{"formula": "mono-H-terminated Si(111), one H per top-layer Si", "case": "etch step (*Si)GeHF2 + H2O(g) → *SiH + GeHF2(OH)(g) (H2O breaking the last Ge-Si back bond), 1.15 nm^2 surface supercell", "xc": "ωB97M-V//r2SCAN+rVV10 with a CCSD(T) cluster correction", "remark": "not checked against measurements", "E_ads before reaction (negative = bound) [eV]": -0.25, "ΔEr from isolated reactants to desorbed products [eV]": 0.10, "ΔE from separated reactants to adsorbed products, prior to desorption [eV]": -0.12, "product desorption energy [eV]": 0.21}